Task: estimate the r2SCAN result for the La2Co2Ga2C(001) surface (No. 12) (La termination above Ga).
Answer: site-projected magnetic moment of the outermost Co atoms 0.93 Bohr magnetons

Q: What does r2SCAN with HSE06 band edges give for Cl replacing O in ZrSi2O6 (No. 15) (8f site at (0.14, 0.26, 0.21)) (remark: further charges may be stable)?
A: The emission linewidth at 300 K for hole capture by the 0 charge state is 0.73 eV.